Computed values

Formula  Symmetry  Method  Estimated depth of the Eu²⁺ 5d level below the conduction band minimum [eV]
Rb4Ca3F10  I4/mmm, No. 139  r²SCAN+U, at the ground state's structure  -0.21
Sr3Ge2B6O16  P-1, No. 2  r²SCAN+U, at the ground state's structure  0.40